Calculated properties

r2SCAN-D4//ωB97X-D3(BJ) predicts that the gas-phase oxidative addition of SiH₂Cl₂ to IrCl(CO)₃ to form IrH(SiHCl₂)Cl(CO)₃ (remark: the same calculation in ωB97M-V missed its lab check on transition metals' reaction enthalpies) has a 298 K reaction enthalpy of -67.4 kJ/mol.

ωB97M-V//ωB97X-D3(BJ) predicts that the gas-phase ligand-exchange reaction SnHCl₃ + SiH₄ → SnH₂Cl₂ + SiH₃Cl (remark: not checked against measurements) has a 298 K reaction enthalpy of -9.8 kJ/mol, a ΔG_rxn (100 °C, 1 bar) of -16.3 kJ/mol, a ΔG_rxn (200 °C, 1 bar) of -18.2 kJ/mol, a ΔG_rxn (300 °C, 1 bar) of -20.2 kJ/mol and a ΔG_rxn (400 °C, 1 bar) of -22.2 kJ/mol.

ωB97M-V//ωB97X-D3(BJ) predicts that the gas-phase protolysis Ni(EtCp)2 + CH3OH → Ni(CH3O)(EtCp) + EtCpH (EtCpH: 1-ethylcyclopentadiene) (remark: this method missed its lab check on transition metals' reaction enthalpies) has a 298 K reaction enthalpy of 96.5 kJ/mol, a ΔG_rxn (100 °C, 1 bar) of 83.0 kJ/mol, a ΔG_rxn (200 °C, 1 bar) of 79.8 kJ/mol, a ΔG_rxn (300 °C, 1 bar) of 76.7 kJ/mol and a ΔG_rxn (400 °C, 1 bar) of 73.7 kJ/mol.

ωB97M-V//ωB97X-D3(BJ) predicts that the gas-phase ligand exchange Sc(Me-amd)3 + BH3 → ScH(Me-amd)2 + BH2N(C(CH3)(NCH3))(CH3) (Me-amd: N,N'-dimethylacetamidinate) (remark: not checked against measurements) has a 298 K reaction enthalpy of 46.7 kJ/mol, a ΔG_rxn (100 °C, 1 bar) of 32.0 kJ/mol, a ΔG_rxn (200 °C, 1 bar) of 27.5 kJ/mol, a ΔG_rxn (300 °C, 1 bar) of 22.9 kJ/mol and a ΔG_rxn (400 °C, 1 bar) of 18.2 kJ/mol.

r2SCAN-D4//ωB97X-D3(BJ) gives the gas-phase ligand-exchange reaction RhH₂F₄ + SiH₄ → RhH₃F₃ + SiH₃F (remark: not checked against measurements; a species has a lower, rearranged form; a species is a high-lying quartet, not what would really form) a 298 K reaction enthalpy of -238.5 kJ/mol.

r2SCAN-D4//ωB97X-D3(BJ) predicts that the gas-phase protolysis SiBr2(OCH3)2 + CH3OH → SiBr(OCH3)3 + HBr has a 298 K reaction enthalpy of -29.4 kJ/mol.

ωB97M-V//ωB97X-D3(BJ) gives the gas-phase protolysis AlHCl2 + H2 → AlH2Cl + HCl a 298 K reaction enthalpy of 144.5 kJ/mol, a ΔG_rxn (100 °C, 1 bar) of 136.7 kJ/mol, a ΔG_rxn (200 °C, 1 bar) of 134.9 kJ/mol, a ΔG_rxn (300 °C, 1 bar) of 133.2 kJ/mol and a ΔG_rxn (400 °C, 1 bar) of 131.7 kJ/mol.

CCSD(T)//ωB97X-D3(BJ) gives the homogeneous gas-phase protolytic reaction between MoClF₃ and HF producing MoF₄ and HCl (remark: the same calculation in ωB97M-V missed its lab check on transition metals' reaction enthalpies) a 298 K reaction enthalpy of 20.6 kJ/mol.

PW6B95-D3(BJ)//ωB97X-D3(BJ) predicts that the homogeneous gas-phase protolytic reaction between Nb(OH)₃Cl₂ and H₂O producing Nb(OH)₄Cl and HCl (remark: the same calculation in ωB97M-V missed its lab check on transition metals' reaction enthalpies) has a 298 K reaction enthalpy of 14.8 kJ/mol.

CCSD(T)//ωB97X-D3(BJ) gives the gas-phase reaction between SiHCl₃ and GeH₂ yielding the insertion product GeH₂ClSiHCl₂ a 298 K reaction enthalpy of -144.5 kJ/mol.

ωB97M-V//ωB97X-D3(BJ) gives the homogeneous gas-phase protolytic reaction between PtF₆ and HBr producing PtBrF₅ and HF (remark: this method missed its lab check on transition metals' reaction enthalpies; strong spin-orbit coupling is left out) a 298 K reaction enthalpy of -141.7 kJ/mol, a ΔG_rxn (100 °C, 1 bar) of -148.7 kJ/mol, a ΔG_rxn (200 °C, 1 bar) of -150.4 kJ/mol, a ΔG_rxn (300 °C, 1 bar) of -152.1 kJ/mol and a ΔG_rxn (400 °C, 1 bar) of -153.8 kJ/mol.

CCSD(T)//ωB97X-D3(BJ) predicts that the gas-phase ligand-exchange reaction RhF₆ + Ga(CH₃)₃ → Rh(CH₃)F₅ + Ga(CH₃)₂F (remark: not checked against measurements; a large T1 diagnostic; a species has a lower, rearranged form; a species is a high-lying quartet, not what would really form) has a 298 K reaction enthalpy of -213.4 kJ/mol.

PW6B95-D3(BJ)//ωB97X-D3(BJ) predicts that the homogeneous gas-phase protolytic reaction between Pt(CH₃)₂(CO)₂ and HCOOH producing Pt(HCOO)(CH₃)(CO)₂ and CH₄ (remark: the same calculation in ωB97M-V missed its lab check on transition metals' reaction enthalpies) has a 298 K reaction enthalpy of -66.5 kJ/mol.

CCSD(T)//ωB97X-D3(BJ) gives the homogeneous gas-phase protolytic reaction between Ta(OH)₂I₃ and H₂O producing Ta(OH)₃I₂ and HI (remark: the same calculation in ωB97M-V missed its lab check on transition metals' reaction enthalpies) a 298 K reaction enthalpy of -5.6 kJ/mol.

ωB97M-V//ωB97X-D3(BJ) gives the vapor-phase protolysis Si(CH₃)₂(N(CH₃)₂)(OH) + H₂O → Si(CH₃)(N(CH₃)₂)(OH)₂ + CH₄ a 298 K reaction enthalpy of -116.4 kJ/mol, a ΔG_rxn (100 °C, 1 bar) of -112.5 kJ/mol, a ΔG_rxn (200 °C, 1 bar) of -111.2 kJ/mol, a ΔG_rxn (300 °C, 1 bar) of -109.9 kJ/mol and a ΔG_rxn (400 °C, 1 bar) of -108.4 kJ/mol.

r2SCAN-D4//ωB97X-D3(BJ) gives the gas-phase insertion SiCl(CH3)3 + SiF2 → CH3SiCl(CH3)SiF2CH3 a 298 K reaction enthalpy of -146.0 kJ/mol.